Simulation summary

Mo1 O6 W1 (Cmm2, No. 35), uniaxial [001] strain of +1.5% by PET-OMAD-S (machine-learned potential) → elastic strain energy 0.882 meV atom⁻¹, uniaxial stress (+ tensile, − compressive) 1.373 GPa
Bi1 Ga4 Sb3 (P-43m, No. 215), (001) biaxial strain, ε = +1.6% by PET-OMAD-S (machine-learned potential) → elastic strain energy 2.840 meV atom⁻¹, ⟨σ_∥⟩ (tension positive) 0.969 GPa